Calculated properties

When CoC4N2H4Cl2 (Cmmm, No. 65) is calculated with PBEsol+SOC (remark: doubtful: differences from other cells or methods may come from unequal k-meshes, smearings or other settings), the largest absolute orbital contribution to an atom's magnetic moment is 0.235 μ_B.
When W5Ti3 (C2/m, No. 12) is calculated with DFT (PBEsol), the DOS within ~0.4 eV of E_F is 0.966 states/eV per atom.